Task: estimate the r²SCAN molecular dynamics result for one impact of a neutral 8 eV He atom on bare W(100) surface (incident along the normal, on a line that passes 0.19 Å from W 1.5 Å below the top and 0.21 Å from W 4.7 Å below the top, slab at 0 K, depths below the host's highest atom, negative above it) (remark: one trajectory, not a mean).
Answer: kinetic energy of the slab (at 22.7 fs) 0.34 eV, kinetic energy of the slab (at 27.7 fs) 0.47 eV, kinetic energy of the slab (at 31.8 fs) 0.50 eV, kinetic energy of the slab (at 35.5 fs) 0.48 eV, kinetic energy of the slab (at 42.5 fs) 0.39 eV and kinetic energy of the slab (at 46 fs) 0.34 eV

Task: estimate the r²SCAN molecular dynamics result for one impact of a neutral 25 eV Ar atom on initially bare Si(100), with buckled dimers (p(2×2)), after adding 10.2 Cl per nm² (incident along the normal, aimed at a point 0.1 Å from the highest Si atom, on a line that passes 1.85 Å from Cl 1.0 Å above the top and 0.10 Å from Si at the top, slab at 0 K, depths below the host's highest atom, negative above it) (remark: one trajectory, not a mean).
Answer: kinetic energy of the slab (at 53 fs) 14.10 eV, kinetic energy of the slab (at 77.9 fs) 7.61 eV, kinetic energy of the slab (at 101.9 fs) 9.47 eV, kinetic energy of the slab (at 125.9 fs) 8.90 eV, kinetic energy of the slab (at 167.9 fs) 7.64 eV and kinetic energy of the slab (at 545.7 fs) 6.80 eV

Task: estimate the r²SCAN molecular dynamics result for one impact of a neutral 14.3 eV Xe atom on bare Pt(111) surface (incidence angle 45° from the surface normal, impact parameters 1.53 and 1.54 Å to two top-layer Pt atoms, slab at 0 K, depth measured from the topmost host atom, positive inward) (remark: one trajectory, not a mean).
Answer: kinetic energy of the slab (at 317.2 fs) 2.41 eV

Q: What does r²SCAN molecular dynamics give for one impact of a neutral 25 eV Ne atom on bare monoclinic HfO2(-111) (incident along the normal, aimed at a point 0.1 Å from the highest Hf atom, on a line that passes 1.69 Å from O at the top and 0.10 Å from Hf 0.9 Å below the top, slab at 0 K, depths below the host's highest atom, negative above it) (remark: one trajectory, not a mean)?
A: The kinetic energy of the slab (at 0.8 fs) is 0.00 eV, the kinetic energy of the slab (at 5 fs) is 0.00 eV, the kinetic energy of the slab (at 9.2 fs) is 0.00 eV, the kinetic energy of the slab (at 13.5 fs) is 0.02 eV, the kinetic energy of the slab (at 19.2 fs) is 1.60 eV and the kinetic energy of the slab (at 20 fs) is 2.70 eV.